Simulation summary

Compound; Case; Method; Remark; Result
silicon (100) surface (2×1) whose dimers each carry one hydrogen atom and one OH group, with all the groups on the same side of the row; "Hf atom (in a molecule with no bond to the surface; bonded to 3 N and 5 C) of intact adsorbed HfCp(NMe2)3, coverage 0.85 per nm²"; r²SCAN+rVV10; the surface is metastable, as it has a lower form; "shortest bond length Hf-N 2.03 Å; longest bond length Hf-N 2.10 Å; shortest bond length Hf-C 2.49 Å; longest bond length Hf-C 2.56 Å; height above the adsorbate-free surface's top heavy atom 3.1 Å"
clean AlN(10-10) surface; "Hf atom (in C9H24HfN3; bonded to 3 N, and to 2 N of the surface) of reacted Hf(NEtMe)4 (split into C9H24HfN3 (on Al and N) and C3H8N (on Al)), coverage 0.59 per nm²"; r²SCAN+rVV10; other products may be lower; "shortest bond length Hf-N 2.07 Å; longest bond length Hf-N 2.40 Å; shortest bond length Hf-N (to the surface) 2.14 Å; longest bond length Hf-N (to the surface) 2.25 Å; height above the adsorbate-free surface's top heavy atom 1.8 Å"
hydroxylated monoclinic ZrO2(-111), with 4.5 bridging OH per nm²; "Hf atom (in C16H41HfN4; bonded to 4 N, and to O of the surface) of reacted Hf(NEt2)4 (turned into C16H41HfN4 (with H from the slab, on O)), coverage 0.56 per nm²"; r²SCAN+rVV10; other products may be lower; "shortest bond length Hf-N 2.03 Å; longest bond length Hf-N 2.40 Å; bond length Hf-O (to the surface) 2.16 Å; height above the adsorbate-free surface's top heavy atom 3.0 Å"
pristine aluminum (111) substrate; Hf atom (bonded to 3 N and 5 C) of intact adsorbed HfCp(NMe2)3, coverage 0.91 per nm²; r²SCAN+rVV10; -; "shortest bond length Hf-N 2.00 Å; longest bond length Hf-N 2.28 Å; shortest bond length Hf-C 2.49 Å; longest bond length Hf-C 2.53 Å; height above the adsorbate-free surface's top heavy atom 4.3 Å"